According to DFT-r2SCAN, Ti6RuSn2 (P-62m) has an electrons per atom (filled shells, Sn 5p) of 3.2 and a band centre from the Fermi level (filled shells, Sn 5p) of -3.09 eV.